non-crystalline In–Ga–Zn oxide with [In]:[Ga]:[Zn] = 2:2:1, O atom (bonded to 3 In and 1 Ga; 3.98 Å from the defect) at interstitial H (charge -1; as a hydroxyl; nearest metals Ga at 2.3 Å, In at 2.6 Å, In at 2.7 Å, Ga at 2.7 Å and In at 2.9 Å); HSE06 on r2SCAN geometries (remark: such values missed their lab check; a learned potential made the glass; the structure isn't a minimum in HSE06; metals trap two of the electrons, and in HSE06 such forms are almost never as stable as charge +1); oxygen-17 quadrupolar coupling C_Q 3.22 MHz
V_O+2H complex in a-InGaZnO (In:Ga:Zn = 1:2:1), mean over sites; DD-PBE0 (remark: a learned potential made the glass; not checked against measurements); (2+/0) charge transition level below the CBM -0.08 eV; EC − ε(+2/0) after any downhill hop in each charge state 0.03 eV